DFT results

Calculations on atomic I adsorbed on Al-terminated γ-TiAl(110) with rev-vdW-DF2 (remark: this method missed its lab check) yield a surface binding energy of the adsorbate, Eb (negative if bound) of -2.59 eV and an E_f (vs. HI(g), H₂(g)) of -1.46 eV.